At the r2SCAN+rVV10 level, kesterite AZTS (101) (remark: may be polar) shows an E_surf of 0.58 J/m2.
According to the study of a defect in DD-RSH-CAM (with r2SCAN+rVV10's lattice and size correction), Na_Al in beta-dialuminum tritelluride [P21/c, #14] has an acceptor charge transition level (CTL) of the defect above EV in DD-RSH-CAM of 0.89 eV and a depth of the deepest CTL from the closest band edge (DD-RSH-CAM functional) of 0.89 eV.